We ran r2SCAN with the RPA's correction on the V_{Pt}^0 defect in LaPt3Zn2 (P6/mmm) and found that its formation energy of a neutral Pt vacancy including the random phase approximation correction is 2.25 eV.
When the V_{Pt}^0 defect in BaPt (P6_3/mmc) is calculated with r2SCAN with the RPA's correction, the formation energy of a neutral Pt vacancy including the random phase approximation correction is 2.05 eV.